Computed values

Within r²SCAN+rVV10, the reaction Ru(tmm)(CO)3 → C7H5O3Ru* + H* (by C-H scission; Ru(tmm)(CO)3 = tricarbonyl(trimethylenemethane)ruthenium) at a full inhibitor layer of acetylacetone (enol) (bound by Hacac → C5H7O2* + ½ H2; 2.7 per nm²), less one molecule per cell, on clean (0001) facet of Co (1.47 nm² cell) (remark: an unconfirmed saddle; the inhibitors move aside, over an unknown barrier) is found to have a Bader charge of the reacting Co atom at the transition state of 0.07 e, a Bader charge of the reacting C atom at the transition state of -0.42 e and a Bader charge of the reacting H atom at the transition state of -0.10 e.